Calculated properties

Calculations on a (111)-oriented surface of HfIr3 (Pm-3m, No. 221) with DFT (r2SCAN) yield a work function Φ of 4.79 eV.
With DFT (r2SCAN), we obtain for a (110)-oriented surface of B2 ScIr a work function Φ of 4.18 eV.